First-principles data

Within HSE06 hybrid DFT, tetragonal Zr$_5$NiPt$_2$ (space group P$\bar{4}$m2) is found to have a D(E) averaged from about 0.4 eV below to about 0.4 eV above E$_F$ of 0.536 states/eV per atom.
monoclinic Sc$_3$HfAl$_8$ (space group Cm) was studied in BLYP, where its D(E) averaged from about 0.4 eV below to about 0.4 eV above E$_F$ equals 0.503 states/eV per atom.
tetragonal RuZnSn$_4$ (space group I4/mcm) was studied in r2SCAN meta-GGA (remark: doubtful: the k-mesh, or the interpolation on it, may be too coarse), where its D(E) averaged from about 0.4 eV below to about 0.4 eV above E$_F$ equals 0.273 states/eV per atom.
Within DFT (PBEsol), the neutral point defect Va$_{Ca}$ (14-fold site) in orthorhombic Ca$_5$InSi$_2$ (space group Fmmm) (32-atom cell) is found to have a D(E) averaged from about 0.4 eV below to about 0.4 eV above E$_F$ of 0.714 states/eV per atom.
Within HSE06 hybrid DFT, the neutral point defect Si$_{Sn}$ (site 4 of 6) in triclinic ordered Sn$_{0.6}$Ge$_{0.1}$Si$_{0.3}$ (space group P1) (30-atom cell) is found to have a D(E) averaged from about 0.4 eV below to about 0.4 eV above E$_F$ of 0.077 states/eV per atom.
Within DFT-LDA, orthorhombic MoVSe$_4$ (space group Pmma) is found to have a D(E) averaged from about 0.4 eV below to about 0.4 eV above E$_F$ of 0.639 states/eV per atom and a highest spin moment of any atom of 0.000 μB.
Within DFT-LDA, Zr5Sb3Se (space group P63/mcm) is found to have a D(E) averaged from about 0.4 eV below to about 0.4 eV above E$_F$ of 0.608 states/eV per atom.
Within r2SCAN meta-GGA, the point defect Zn$_{Ga}$ in L12 Fe$_3$Ga (space group Pm$\bar{3}$m) (1 in 8) is found to have a D(E) averaged from about 0.4 eV below to about 0.4 eV above E$_F$ of 0.485 states/eV per atom, a spin polarization near the Fermi level of -51.01 %, a total magnetization of the cell of 58.59 μB and a highest spin moment of any atom of 2.615 μB.
Within rVV10, Pd substituting for Sn in alpha-SnO (space group P4/nmm) (1 in 16) is found to have a D(E) averaged from about 0.4 eV below to about 0.4 eV above E$_F$ of 0.025 states/eV per atom.
La6Pd12PtZn4 (space group Amm2) (close pair) was studied in HSE06 hybrid DFT, where its D(E) averaged from about 0.4 eV below to about 0.4 eV above E$_F$ equals 0.324 states/eV per atom.
Within DFT (PBEsol), a neutral Si vacancy (site 1 of 9) in Sn2Si9C (space group P3m1) (36-atom cell) (remark: doubtful: a label or description may not fit the structure that was computed) is found to have a D(E) averaged from about 0.4 eV below to about 0.4 eV above E$_F$ of 0.159 states/eV per atom.
Within DFT (PBEsol), Ni substituting for Co (site 2 of 2) in Co6HfZr2Si6 (space group I4/mmm) (4.17% Ni) is found to have a D(E) averaged from about 0.4 eV below to about 0.4 eV above E$_F$ of 0.576 states/eV per atom.
The neutral point defect Va$_{Sc}$ (6-fold site) in hexagonal Sc$_3$C$_2$Sb (space group P6$_3$/mmc) (36-atom cell) was studied in r2SCAN meta-GGA (remark: doubtful: the average over energy may be far from the value at the Fermi level itself, and can even change the other way), where its D(E) averaged from about 0.4 eV below to about 0.4 eV above E$_F$ equals 0.597 states/eV per atom.
Within r2SCAN meta-GGA, the neutral point defect Va$_{Sc}$ in orthorhombic ScPdAg (space group Cmcm) (36-atom cell) is found to have a D(E) averaged from about 0.4 eV below to about 0.4 eV above E$_F$ of 0.458 states/eV per atom.
Within rev-vdW-DF2, monoclinic TaW$_3$Si$_8$ (space group C2/m) is found to have a D(E) averaged from about 0.4 eV below to about 0.4 eV above E$_F$ of 0.210 states/eV per atom.
orthorhombic Y$_8$ON$_5$ (space group Cmmm) was studied in optB88-vdW, where its D(E) averaged from about 0.4 eV below to about 0.4 eV above E$_F$ equals 0.414 states/eV per atom.